Crystal	Space group	Case	Method	Result
CaZn2 intermetallic	Imma	-	r2SCAN meta-GGA	work of adhesion to Al(111) by r2SCAN 1.17 J/m²; energy of the interface with Al(111) by r2SCAN 0.46 J/m²; wetting ratio with Al(111) by r2SCAN 0.619
La4PS3	I4/mmm	-	r2SCAN meta-GGA	work of adhesion to Al(111) by r2SCAN 0.93 J/m²; wetting ratio with Al(111) by r2SCAN 0.494
Ti4GeN3	P63/mmc	partner: Al(111), face: (1 1 0)	r2SCAN meta-GGA	work of adhesion to Al(111) by r2SCAN 2.11 J/m²
AuTl2 intermetallic	I4/mcm	-	r2SCAN meta-GGA	work of adhesion to Al(111) by r2SCAN 1.41 J/m²